crystal  symmetry  theory  L* (CIELAB colour)  CIELAB a* (+ red, − green)  b*  chroma C*
hexagonal Sc4GeSiN2  P-6m2  r2SCAN  77  1  -4  4
half-Heusler YbPtSb  -  r2SCAN  68  -3  -6  7